Simulation summary

Q: What does r2SCAN+rVV10 give for Cu4S5 (I-42m)?
A: The average volume per atom is 15.4 Å³ per atom.

Task: estimate the r2SCAN+rVV10 result for Sc2NaS3(01-12) surface (P-3m1).
Answer: vacuum work function 3.15 eV

Task: estimate the r2SCAN result for NiMo5Si2 (P-4m2).
Answer: crystal density 8.74 g/cm3, E_compound − E_competing phases 194 meV atom⁻¹, E_coh 5.43 eV/atom and total DOS at the Fermi energy 0.62 per eV per atom

Q: What does rev-vdW-DF2 give for MoInS3 (P312)?
A: The E_compound − E_competing phases is 31 meV atom⁻¹.